{"compound": "Ag2AlBSe4", "space_group": "I-4, no. 82", "system": "(102) surface, outermost layer Se, subsurface Ag2AlBSe, from the bulk band edges", "method": "r2SCAN meta-GGA", "VBM depth below vacuum [eV]": 5.78}